Formula & Symmetry & Case & Functional & Calculated band gap [eV] \\
\hline
PbSrCl$_4$ & R$\bar{3}$m & 2 + 2 superlattice & HSE06 hybrid DFT & 4.99 \\